Simulation summary

compound	space group	system	functional	remark	overall ΔE per removed atom [eV]
bulk Cu	Fm-3m	etch reaction Cu(s) + HBr(g) + PMe3(g) → CuBr(PMe3)(g) + 0.5 H2(g)	r2SCAN+rVV10	-	-0.38
(10-14) surface of MnCl<sub>2</sub>	-	reaction Mn* + 2 Cl* + 2 PMe3(g) → Mn vacancy + MnCl2(PMe3)2(g) at a top Mn atom (originally bonded to 5 Cl), 1.58 nm² slab cell	ωB97M-V//r2SCAN+rVV10	not checked against measurements	0.96
(110) surface of ZnF<sub>2</sub>	-	reaction Zn* + 2 F* + 2 SiI4(g) → Zn vacancy + ZnI2(g) + 2 SiFI3(g) at a top Zn atom (originally bonded to 5 F), 1.65 nm² slab cell	HSE06-D3(BJ)//r2SCAN+rVV10	r2SCAN+rVV10 missed its lab check on which materials etch	0.79
(0001) surface of LaF<sub>3</sub>	-	reaction La* + 3 F* + 3 CH3COOH(g) → La vacancy + La(CH3COO)3(g) + 3 HF(g) at a top La atom (originally bonded to 9 F), 1.33 nm² slab cell	rev-vdW-DF2//r2SCAN+rVV10	r2SCAN+rVV10 missed its lab check on which materials etch	5.19
bulk crystalline GaF<sub>3</sub>	R-3c	etch reaction GaF3(s) + 2 Hacac(g) → GaF(acac)2(g) + 2 HF(g)	HSE06-D3(BJ)//r2SCAN+rVV10	only r2SCAN+rVV10 has a lab check's verdict	1.47
bulk crystalline NiCl<sub>2</sub>	R-3m	etch reaction NiCl2(s) + 2 pyridine(g) → NiCl2(py)2(g) (py = pyridine)	rev-vdW-DF2//r2SCAN+rVV10	only r2SCAN+rVV10 has a lab check's verdict; a structure isn't fully relaxed; another spin state is close in energy	-0.17
(110) surface of MgF<sub>2</sub>	-	reaction Mg* + 2 F* + SiH4(g) → Mg vacancy + MgHF(g) + SiH3F(g) at a top Mg atom (originally bonded to 5 F), 1.58 nm² slab cell	rev-vdW-DF2//r2SCAN+rVV10	r2SCAN+rVV10 missed its lab check on which materials etch	5.92
bare amorphous Al<sub>2</sub>O<sub>3</sub> surface	-	reaction Al* + 3 HCOOH(g) → Al vacancy holding 3 H + Al(HCOO)3(g) at a top Al atom (originally bonded to 3 O), 1.11 nm² slab cell	RPBE//r2SCAN+rVV10	r2SCAN+rVV10 missed its lab check on which materials etch; one patch of a glass that a learned potential made	-2.04
LaCl3(10-10)	-	reaction La* + 3 Cl* + CO(g) → La vacancy + LaCl3(CO)(g) at a top La atom (originally bonded to 8 Cl), 1.96 nm² cell	RPBE//r2SCAN+rVV10	not checked against measurements	1.91
HfF<sub>4</sub>(100) carrying one additional HfF<sub>4</sub> formula unit	-	reaction Hf* + 4 F* + SiBr4(g) → HfF3Br(g) + SiFBr3(g) at the added Hf atom (originally bonded to 6 F), 1.52 nm² slab cell	HSE06-D3(BJ)//r2SCAN+rVV10	r2SCAN+rVV10 missed its lab check on which materials etch	1.39
α-AlF<sub>3</sub> (01-12) surface with one additional AlF<sub>3</sub> unit on it	-	reaction Al* + 3 F* + 2 SiBr4(g) → AlFBr2(g) + 2 SiFBr3(g) at the added Al atom (originally bonded to 5 F), 1.92 nm² slab cell	HSE06-D3(BJ)//r2SCAN+rVV10	r2SCAN+rVV10 missed its lab check on which materials etch	2.65
(01-12) surface of InF<sub>3</sub>	-	reaction In* + 3 F* + 2 SiCl4(g) → In vacancy + InFCl2(g) + 2 SiFCl3(g) at a top In atom (originally bonded to 6 F), 1.17 nm² slab cell	ωB97M-V//r2SCAN+rVV10	r2SCAN+rVV10 missed its lab check on which materials etch	2.53